DFT-r2SCAN run on Sr₂ZnGa [P2₁/m, no. 11] finished: Zn–Ga nearest-neighbor distance = 2.62 Å, Sr–Zn nearest-neighbor distance = 3.22 Å
DFT-r2SCAN run on Ba₂TmAg₅S₆ [C2/m, no. 12] finished: Ag–S nearest-neighbor distance = 2.39 Å, Tm–S nearest-neighbor distance = 2.74 Å, Ba–S nearest-neighbor distance = 3.16 Å
DFT-r2SCAN run on Fe₂SiP [Pmc2₁, no. 26] finished: Fe–P nearest-neighbor distance = 2.22 Å, Fe–Si nearest-neighbor distance = 2.30 Å
DFT-r2SCAN run on CoRh₅Ga₆ [Immm, no. 71] finished: Co–Ga nearest-neighbor distance = 2.54 Å, Rh–Ga nearest-neighbor distance = 2.57 Å